Computed values

Task: estimate the RPBE result for SiO2 (P3121) (α-quartz structure, in tension along [10-11], other stresses relaxed) (remark: the indices depend on the axes' setting, which may be turned 180° about c from the usual one).
Answer: tensile Cauchy stress σ at a strain of 12.5% 19.7 GPa, tensile Cauchy stress σ at a strain of 15% 24.5 GPa, tensile Cauchy stress σ at a strain of 17.5% 29.2 GPa, tensile Cauchy stress σ at a strain of 20% 33.6 GPa, tensile Cauchy stress σ at a strain of 22.5% 37.4 GPa and tensile Cauchy stress σ at a strain of 25% 40.4 GPa

Task: estimate the r2SCAN meta-GGA result for an In atom (bonded to 4 O at 2.03 to 2.15 Å) in amorphous In-Ga-Zn-O (In:Ga:Zn = 4:2:3) (defect-free, melt-quenched sample 6) (remark: such values missed their lab check, which had only other elements; a learned potential made the glass).
Answer: QCC C_Q for In-115 -224 MHz and asymmetry ηQ of the quadrupole coupling tensor 0.57

Q: What does LAK on r²SCAN geometries give for an O atom (bonded to 2 In and 2 Zn at 1.97 to 2.17 Å) in a-In-Zn-O (cation ratio In:Zn = 1:3) (defect-free, melt-quenched sample 1) (remark: such values missed their lab check; a learned potential made the glass)?
A: The ¹⁷O C_Q is -1.25 MHz.

Q: What does r²SCAN ΔSCF on r²SCAN+rVV10 geometries give for an O atom (in a molecule with no bond to the surface; bonded to H and C; donating an H bond to O) of intact adsorbed HCOOH on Si(100)-(2×1):H,OH with one of each on every dimer and all OH along the same edge of the row (surface concentration Γ = 0.85 nm⁻²) (remark: at best metastable, as a reacted form is lower; less sure, as electrons probably drifted into a level that the hole pulls down)?
A: The O 1s binding energy (referenced to the vacuum level of the adsorbate-free surface, calibrated to one measured line) is 538.34 eV.

Task: estimate the r2SCAN meta-GGA result for interstitial I in W (Im-3m) (most stable site, I next to 9 W, host W displaced off the lattice sites).
Answer: minimum I-W distance 2.33 Å and I offset from the closest perfect-lattice W position (a vacancy) 1.19 Å

Q: What does ωB97M-V/SMD//B3LYP-D4 give for Si-Cl bond cleavage in Si(SiH3)3-Cl (cluster model of halogen-etched Si) by aqueous HF2⁻ (with 3 extra water molecules treated explicitly, 1 mol L⁻¹ etchant, direct pathway involving no adduct) (remark: this method missed its lab check)?
A: The ΔG of the reactant complex vs. separated reactants (25 °C) is 17.6 kJ mol⁻¹ and the Gibbs free energy change from the separated reactants to the product complex at 25 °C is -27.4 kJ mol⁻¹.

Task: estimate the r²SCAN+rVV10 result for an isolated slab with 6 metal-atom layers built from bulk P42/nmc ZrO2 in the (001) orientation (reference cell for hkl: 3.6 × 3.6 × 5.2 Å, adsorbate loading per face: 2 NH3 per 26 Å²) (remark: not checked against measurements; it may have no barrier to the lower form; only metastable).
Answer: layer-averaged cation Bader charge (cation layer 1 from the surface, mean of top and bottom) 2.64 e, layer-averaged cation Bader charge (cation layer 2 from the surface, mean of top and bottom) 2.67 e and layer-averaged cation Bader charge (cation layer 3 from the surface, mean of top and bottom) 2.68 e

Q: What does r2SCAN meta-GGA give for a Zn atom (neighbours O at 1.95, 1.96, 2.02 and 2.10 Å; H at 1.86 Å; nearest metal Zn at 2.88 Å; 1.86 Å from the defect) at interstitial H (charge 0; as H on metal; nearest metals Zn at 1.9 Å, Zn at 1.9 Å, Zn at 2.8 Å, Ga at 2.9 Å and Ga at 3.4 Å) in a-Ga-Zn-O (cation ratio Ga:Zn = 1:2) (remark: a learned potential made the glass; the structure isn't a minimum in HSE06; the isotropic part lacks core polarization; this form is never the stable one in HSE06)?
A: The isotropic part of the ⁶⁷Zn hyperfine interaction is -35.9 MHz, the smallest-magnitude principal value of the ⁶⁷Zn hyperfine tensor is -22.0 MHz, the ⁶⁷Zn hyperfine principal value (intermediate in magnitude) is -38.6 MHz and the largest-magnitude ⁶⁷Zn A-tensor principal component is -47.1 MHz.